DFT results

According to TASK, O vacancy decorated with 2 H atoms near the amorphous Al2O3/amorphous InGa3Zn2O8 interface (0.3 Å into the amorphous InGa3Zn2O8 from interface 1) (remark: one site in one model; a metastable level in HSE06; the glass itself may hold the carrier; the same calculation in HSE06 missed its lab check) has a (+1/0) charge transition level above the a-InGa3Zn2O8 VBM of 0.49 eV.